DFT results

We ran r2SCAN+rVV10 on a freestanding Hf0.5Zr0.5O2 membrane with (101) faces and 8 cation layers, derived from the polar oIII polymorph (Pca2_1) (polarized along c, alternating planes of hafnium and zirconium, 1 oxygen per 37 Å² of each face exchanged for 2 fluorine apiece) (remark: not checked against measurements; it may have no barrier to the lower form; only metastable) and found that its cation interlayer distance d_7,8, counted from the positive polar face is 1.669 Å.
When a freestanding ZrO2 membrane with (101) faces and 8 cation layers, derived from the polar oIII polymorph (Pca2_1) (polar axis along c, 1 O replaced by NH on each surface per 37 Å² cell) is calculated with r2SCAN+rVV10 (remark: not checked against measurements; it may have no barrier to the lower form; only metastable), the cation interlayer distance d_7,8, counted from the positive polar face is 1.636 Å.
When a free-standing (111) film of 8 cation layers cut from polar orthorhombic (Pca21) HfO2 (polar axis c, with 1 × (OH⁻ added on the positive face and H⁺ added on the negative face) per 45 Å² cell) is calculated with r2SCAN+rVV10 (remark: not checked against measurements), the cation interlayer distance d_7,8, counted from the positive polar face is 2.927 Å.